DFT-r2SCAN predicts that Al4As4BSb (#44) (remark: doubtful: it includes the strain energy of another functional's geometry) has a formation energy referenced to the Imm2 phases of Al4BSb5 and Al4BAs5 of -27.46 meV/atom.